DFT results

Calculations on AlPd3 (space group Pm-3m) with LDA (remark: doubtful: it includes the strain energy of another functional's geometry) yield a ΔHf of -0.6 eV atom⁻¹.